Calculated properties

| crystal | symmetry | system | method | remark | nH(295 K) from the magnitude of the mean Hall coefficient [×10²² cm⁻³] | μH/λ at 295 K (mean free path λ in nm) [cm2/V·s] |
|---|---|---|---|---|---|---|
| hexagonal zirconium ruthenium silicide ZrRuSi | P-62m | relaxed using the r2SCAN functional | LAK + Boltzmann transport with a constant mean free path | the same calculation in r2SCAN missed its lab check; so anisotropic that a polycrystal's value can lie far from the mean | 1.81 | 2.28 |
| orthorhombic intermetallic MoPt2 | Immm | crystal structure from r²SCAN, cell edges a, b, c in order of increasing length | HSE06 + Boltzmann transport with a constant mean free path | the same calculation in r2SCAN missed its lab check; the lattice has imaginary phonons at 295 K in one or more functionals; so anisotropic that a polycrystal's value can lie far from the mean | 6.66 | 1.09 |
| cubic strontium palladium oxide SrPd3O4 | Pm-3n | relaxed using the r2SCAN functional | r2SCAN + Boltzmann transport with a constant mean free path | this method missed its lab check; it has a gap, or nearly one, in some functional, so may be no metal; the bands' parts of the mean Hall coefficient nearly cancel, so unequal scattering could change even its sign | 2.59 | 0.218 |
| tetragonal hafnium copper phosphide Hf4CuP | P4/mcc | relaxed using the r2SCAN functional | r2SCAN + Boltzmann transport with a constant mean free path | this method missed its lab check; the bands' parts of the mean Hall coefficient nearly cancel, so unequal scattering could change even its sign | 3.46 | 1.12 |
| orthorhombic lanthanum palladium silicide La3Pd5Si | Imma | r2SCAN-relaxed structure, a < c < b | PBEsol + Boltzmann transport with a constant mean free path | the same calculation in r2SCAN missed its lab check | 2.51 | 0.905 |
| orthorhombic intermetallic CaCuIn2 | Cmcm | r2SCAN-relaxed structure, a < c < b | r2SCAN + SOC + Boltzmann transport with a constant mean free path | the same calculation in r2SCAN missed its lab check | 9.17 | 0.345 |
| tetragonal intermetallic RuSn2 | I4/mcm | relaxed using the r2SCAN functional | LAK + Boltzmann transport with a constant mean free path | the same calculation in r2SCAN missed its lab check | 3.76 | 1.51 |
| hexagonal zirconium tin phosphide Zr5Sn3P | P63/mcm | relaxed using the r2SCAN functional | HSE06 + Boltzmann transport with a constant mean free path | the same calculation in r2SCAN missed its lab check | 1.06 | 2.38 |
| cubic lithium palladium antimonide Li2PdSb | F-43m | relaxed using the r2SCAN functional | r2SCAN + SOC + Boltzmann transport with a constant mean free path | the same calculation in r2SCAN missed its lab check | 2.35 | 2.22 |
| B2 LuAu | Pm-3m | r2SCAN structure | r2SCAN + SOC + Boltzmann transport with a constant mean free path | the same calculation in r2SCAN missed its lab check | 9.72 | 0.569 |
| cubic intermetallic IrSn2 | Fm-3m | relaxed using the r2SCAN functional | PBEsol + Boltzmann transport with a constant mean free path | the same calculation in r2SCAN missed its lab check | 1.56 | 3.46 |
| epsilon-Ti2N | - | relaxed using the r2SCAN functional | PBEsol + Boltzmann transport with a constant mean free path | the same calculation in r2SCAN missed its lab check; so anisotropic that a polycrystal's value can lie far from the mean | 3.72 | 1.32 |
| orthorhombic scandium copper germanide Sc3Cu4Ge4 | Immm | crystal structure from r²SCAN, cell edges a, b, c in order of increasing length | HSE06 + Boltzmann transport with a constant mean free path | the same calculation in r2SCAN missed its lab check; so anisotropic that a polycrystal's value can lie far from the mean | 0.817 | 2.55 |
| tetragonal intermetallic Hf2Al | I4/mcm | relaxed using the r2SCAN functional | HSE06 + Boltzmann transport with a constant mean free path | the same calculation in r2SCAN missed its lab check; so anisotropic that a polycrystal's value can lie far from the mean | 2.51 | 1.75 |
| monoclinic TaTe2 | C2/m | r2SCAN-relaxed structure, b < c < a | HSE06 + Boltzmann transport with a constant mean free path | the same calculation in r2SCAN missed its lab check; without dispersion, so weakly bound layers or chains may lie too far apart; so anisotropic that a polycrystal's value can lie far from the mean | 0.931 | 1.71 |
| hexagonal zirconium nickel phosphide Zr2NiP2 | P63/mmc | relaxed using the r2SCAN functional | PBEsol + Boltzmann transport with a constant mean free path | the same calculation in r2SCAN missed its lab check | 0.384 | 3.71 |